DFT results

Al₅N₃O₃ (space group Pmm2)
functional: hybrid DFT (HSE06)
calculated maximum gap around the Fermi energy: 5.040 eV
calculated electronic gap between occupied and empty levels: 5.040 eV

WSTe, Bi substituting for Te in a sheet, 1 in 12
functional: hybrid DFT (HSE06)
calculated maximum gap around the Fermi energy: 0.807 eV
calculated electronic gap between occupied and empty levels: 0.650 eV
total spin magnetic moment of the cell: 1 Bohr magnetons
highest spin moment of any atom: 0.250 Bohr magnetons